Simulation summary

AsLiO₄Sr in P6₃; r²SCAN; static εr: 8.4
BeMgSTe in R3m; r²SCAN+rVV10; crystal density: 3.53 g/cm³; energy relative to competing phases: 80 meV per atom; E_coh per atom: 3.87 eV per atom
Te₄Tl₃ in I-43d; r²SCAN+rVV10; enthalpy of formation: -0.05 eV per atom
BCu₂PmS₄ in P3₁21; r²SCAN; crystal density: 4.93 g/cm³; energy relative to competing phases: 5 meV per atom
BiCuO2 in R-3m; r²SCAN+U; shear modulus: 21 GPa; modulus of elasticity in tension: 59 GPa
Ba4PdAs2 in I-42d, temperature: 300; r²SCAN+rVV10; κph ∥ c (300 K, BTE, r2SCAN): 1.10 W/(m·K)
S₂Sc₂Se₃Te₂Y₂ in P-1; r²SCAN; volume: 26.2 Å³/atom
Bi₃TeTh₂ in P4mm, spin-orbit: if heavy; the Boltzmann equation for a metal (r²SCAN, scaled by Ziman's formula, with PBEsol's spin-orbit correction); phonon-limited resistivity at 77 K from the Ziman formula (r2SCAN, including any spin-orbit correction): 4.82 uOhm cm
CrF₃O₃RbV in Pnma; r²SCAN+U; crystal density: 3.93 g/cm³; energy relative to competing phases: 8 meV per atom
Li₂Se₃Ti in C2/m; HSE06; calculated smallest direct band-gap energy Eg,dir: 1.28 eV
Li₂PdSi in P4₂/mmc, (101) surface; r²SCAN; surface energy σ: 0.80 J/m2
AgRb₂Se₄V in P4₂/nnm; r²SCAN+rVV10; shear modulus: 14 GPa; modulus of elasticity in tension: 36 GPa
MnCo6Ni in Fm-3m; r²SCAN; magnetic moment: 1.93 μB per atom
CdCu₄Sn in P-6m2; r²SCAN; magnetic moment: 0.00 μB per atom
Cs₅F₁₀Nb₃O₁₀Ta₂ in I4/m; an optimally tuned hybrid (PBE-based); tuned fraction of short-range exact exchange: 21.2 %; WF spread Ω for the orbital used to tune the hybrid: 1.21 Å²
Ge₃IrW in P-4c2; r²SCAN+rVV10; crystal density: 12.15 g/cm³; energy relative to competing phases: 163 meV per atom; E_coh per atom: 5.64 eV per atom; DOS(EF): 0.54 per eV per atom
Ag2BeSiTe4 in I-4, bands: hse06, direction: fastest, kelvin: 300, field: 100, length: 50, screening: 0.027; ensemble Monte Carlo (on r²SCAN's valleys corrected by HSE06, with an input set by hand) (remark: with an input chosen by hand); electron mobility parallel to the electric field (Monte Carlo): 260 cm² V⁻¹ s⁻¹
C₁₀MgSi₁₀ in R3m, (11-20) surface; r²SCAN; surface energy σ: 3.02 J/m2
iron dioxide (FeO₂) in I4₁/amd; r²SCAN; maximum on-site magnetic moment: 2.88 μ_B; saturation magnetic polarisation Js: 0.00 T; magnitude of the spin polarization at the Fermi level: 0.00 %; energy advantage of parallel spin alignment over the best alternative arrangement: -20 meV per magnetic atom
WBO3 in C2/c; r²SCAN+U; maximum on-site magnetic moment: 1.27 μ_B; saturation magnetic polarisation Js: 0.00 T; energy advantage of parallel spin alignment over the best alternative arrangement: -317 meV per magnetic atom
Al₂CaGe₂ in P-3m1, (01-11) surface; r²SCAN; surface energy σ: 0.65 J/m2
LiMgSb in P4/nmm; r²SCAN+rVV10; calculated E_gap: 1.12 eV
PbTe₂ in Pa-3, temperature: 300; HSE06; BTE-calculated κ_latt in the direction of easiest heat flow at 300 K (DFT-HSE06): 0.46 W/(m·K); Tr(κL)/3 of the isotope-pure crystal at 300 K from the phonon Boltzmann equation with HSE06: 0.46 W/(m·K); relative weight of the four-phonon channel in the scattering of phonons that carry heat, from HSE06-based Boltzmann transport at 300 K: 14.2 %; Λ at κ_cum/κL = 0.5 (HSE06 phonon BTE, 300 K): 2.7 nm; lattice thermal conductivity along the a axis at 300 K from the Boltzmann transport equation with HSE06: 0.46 W/(m·K); phononic thermal conductivity κph parallel to the crystallographic b axis at 300 K from the BTE at the HSE06 level: 0.46 W/(m·K)
ordered Hf₀.₅Zr₀.₅Au₂ in P4/mmm, non-spin-polarized; r²SCAN; enthalpy of formation: -0.61 eV per atom